B3LYP-D4/C-PCM with no outer waters gives Fe(NH3)(H2O)5³⁺ (aq) (sextet state, octahedral geometry) a bond length from Fe to ammonia of 2.094 Å, a shortest bond length from Fe to water of 2.043 Å and a longest bond length from Fe to water of 2.063 Å.